## bare (001) face of TiSi2 in the C54 structure versus a-SiO2 with an areal OH density of 4.1 nm⁻², initial uptake of tricarbonyl(trimethylenemethane)ruthenium after the inhibitor butanal (100 Pa; a full layer wherever it stays), precursor pressure at the surface 10 Pa
transition-state theory on r2SCAN+rVV10 (no better than guessing on published processes) results
remark: this method missed its lab check on sticking probabilities; first steps on ideal surfaces, not a film's selectivity; one patch of a glass that a learned potential made; the limits are for a further step that takes 1 s or no time; the reference surface relaxed to a lower form; the slab has a lower form; this approach missed its lab check on selectivity; uptake on TiSi2(001) is rough
lower limit of log10 of the uptake rate on TiSi2(001) over that on SiO2 (250 °C): -16.4
upper limit of log10 of the uptake rate on TiSi2(001) over that on SiO2 (250 °C): -14.9